Calculated properties

Crystal & Space group & Case & Functional & Result \\
\hline
hexagonal Ti2RhPtGa2 & P-6m2 & +0.8% biaxial strain parallel to (0001) & LAK & calculated E_gap 0.00 eV \\
monoclinic Sr2MgIn3 & Cm & - & r2SCAN & DOS near EF (about ±0.4 eV) 0.389 states/eV per atom \\